Compound & Symmetry & Case & Method & Remark & Result \\
\hline
LaTiZnGe2 & I-4m2 & - & hybrid DFT (HSE06) & - & net moment 0.17 μB per atom \\
In$_{4}$Bi$_{3}$SbS$_{12}$ & Pm, no. 6 & - & DFT (r2SCAN) & - & mean electronic relative permittivity 8.281; long-wavelength refractive index (mean over directions) 2.878 \\
K$_{2}$Li$_{2}$SeTe & P4mm, no. 99 & - & PET-OMAD-S (machine-learned potential) & without LO-TO splitting & top optical phonon 344 cm⁻¹ \\
intermetallic TaPt$_{6}$Al & P4/mmm, no. 123 & - & AM05 & - & density of states within about 0.2 eV of the Fermi level 0.205 states/eV per atom \\
Ti$_{4}$NbS$_{5}$Se$_{5}$ & P3m1, no. 156 & - & MN15-L & - & density of states within about 0.4 eV of the Fermi level 0.301 states/eV per atom \\
La$_{2}$SSeH$_{2}$ & P-3m1, no. 164 & with the lattice vectors of Y$_{2}$SSeH$_{2}$ & hybrid DFT (HSE06) & - & computed band gap 2.94 eV \\
Zn$_{4}$As$_{2}$IBr & I-4, no. 82 & (100) in-plane biaxial strain of -0.8% & DFT (r2SCAN) & - & static permittivity 15.2 \\
Al2Sn2Se3S & Fmm2 & -4.5% uniaxial strain along [010], other dimensions held & LAK & - & computed band gap 0.00 eV \\